UTeI in Pmmn, no. 59 was studied in r2SCAN+rVV10, where its effective mass of holes in the a direction equals 1.3 m₀. Within r2SCAN+U+rVV10, RbNa2VCl6 in R3 is found to have a valence-band hole effective mass within the ab plane of 9.4 m₀ and a hole effective mass along the c axis of 41 m₀.